Calculated properties

| Compound | Symmetry | System | Theory | Remark | Result |
|---|---|---|---|---|---|
| Al6Cu3Sr2 | No. 189 | (10-10) face, 13.4 Å film | HSE06 | doubtful: it includes the strain energy of another functional's geometry | surface energy 0.85 J/m² |
| WV2Si6 | No. 21 | - | LDA | doubtful: it includes the strain energy of another functional's geometry | energy of formation -0.51 eV per atom |